Simulation summary

4H-SiC, Si-site P neighboring H at an interstitial site, 4H polytype, charge +1, spin 1/2, on the hexagonal site of Si, about C3v symmetry, nucleus: C with 1 H at 1.09 Å and 3 Si at 1.86 Å, 2.84 Å from the atom with the most spin by HSE06 (remark: this charge is never the stable one) -> ¹³C hyperfine A-tensor eigenvalue closest to zero 18.5 MHz, ¹³C hyperfine principal value A2 (intermediate in magnitude) 18.5 MHz, principal ¹³C hyperfine coupling constant of largest magnitude 38.8 MHz, core-polarization contribution to the ¹³C isotropic hyperfine coupling constant -7.18 MHz